According to B2GP-PLYP-D3(BJ)//ωB97X-D3(BJ), gaseous AlHF (name: fluorohydridoaluminium) (remark: not checked against measurements) has an ionisation energy (vertical) of 8.53 eV, a VEA of 0.92 eV, an EA_ad of 1.19 eV and a vertical detachment energy of the anion of 1.44 eV.